Crystal	Method	Remark	Energy of the highest point on the proposed path relative to the reactants adsorbed separately [eV]
reaction ScBr2(a) + H(a) → ScBr(a) + HBr(a) on Sc/Si-terminated (010) ScSi (axis setting c < a < b)	rev-vdW-DF2	this method missed its lab check; no saddle, and the path may rise further; the top lies below the separated reactants or products	3.03